Computed values

1. SnTl2ZnAs4 (#121): r2SCAN meta-GGA volume 28 Å³ per atom
2. CoAl2 (#123): DFT (PBEsol) volume 15 Å³ per atom
3. SnCdLi2TeSe3 (#8): DFT (PBEsol) volume 27 Å³ per atom
4. MgCdSSe (#156): MACE-MPA-0 (machine-learned potential) volume 27 Å³ per atom
5. Si3As4 (#227): LAK volume 20 Å³ per atom
6. Mo3TaHf2 (#99): r2SCAN meta-GGA volume 18 Å³ per atom
7. Ga5InSb6 (#146), (0001) biaxial strain, ε = -2%: r2SCAN meta-GGA volume 29 Å³ per atom
8. Ag2PbS3 (Cmc21): MS1 volume 26 Å³ per atom